Simulation summary

[r2SCAN meta-GGA] rhombohedral La₂MnIr₃ (R3̄m): electronic density of states near the Fermi level (within about 0.4 eV) = 0.643 states/eV per atom, spin polarization ratio near the Fermi energy = -6.76 %, highest spin magnetic moment among all atomic sites = 3.706 Bohr magnetons
[r2SCAN+D3(BJ)] monoclinic BaSbSe₂F (P2₁/c), sodium-for-barium substitution, 1 in 8: calculated largest E_g near the Fermi energy = 1.327 eV, calculated electronic gap between occupied and empty levels = 0.000 eV